Simulation summary

DFT-HSE06 run on cubic NbFe2In (Fm-3m), (110) biaxial strain, ε_∥ = +2%, ε_⊥ = 0 finished: mean distance to the nearest neighbour = 2.643 Å, shortest distance from Nb to its first shell of neighbours = 2.641 Å, longest distance from Nb to its first shell of neighbours = 2.684 Å
DFT-PBEsol run on Hf2PdSi2 (Immm) finished: lowest optical phonon at the zone centre (negative if imaginary) = 116.6 cm⁻¹
RPA@r2SCAN run on rhombohedral WB2 (R-3m) finished: energy of formation = -0.32 eV/atom
DFT-HSE06 run on ilmenite-type ZnTiO3, (0001) biaxial strain, ε_∥ = +2.4%, ε_⊥ = 0 finished: calculated smallest direct gap = 4.732 eV; vs measured: unstrained ZnTiO3 (R-3): band gap = 3.06 eV
vdW-DF3-opt2 run on BaCaMgTe3 (Cmcm), +1.5% biaxial strain in the (100) plane finished: calculated band gap = 1.50 eV
DFT-r2SCAN run on wurtzite GaAs, [0001]–[11-20] shear strain: +6.75% finished: lowest optical phonon at the zone centre (negative if imaginary) = 60.29 cm⁻¹
DFT-r2SCAN run on CoCuIn3 (P3m1), +3% biaxial strain in the (11-20) plane, other dimensions held finished: electron-phonon coupling constant λ = 0.183, electrons' mean free path at 300 K = 13.87 nm
DFT-PBEsol run on B20 NiSi (P213), -1% biaxial strain in the (001) plane finished: lowest optical phonon at the zone centre (negative if imaginary) = 103.9 cm⁻¹
DFT-HSE06 run on tetragonal Zr4PdAu (I422), same cell size and shape as Zr4PdCu finished: lowest optical phonon at the zone centre (negative if imaginary) = 106.0 cm⁻¹
DFT-PBEsol run on rhombohedral TlCu2InCl6 (R-3) (remark: doubtful) finished: mean electronic relative permittivity = 4.227, long-wavelength refractive index (mean over directions) = 2.056
PET-OMat-S (machine-learned potential) run on monoclinic Al3BN2Sb2 (Cm) (remark: without LO-TO splitting) finished: top optical phonon = 776 cm-1
DFT-r2SCAN run on Cr4Mg (I4/m) finished: lowest optical phonon at the zone centre (negative if imaginary) = 178.1 cm⁻¹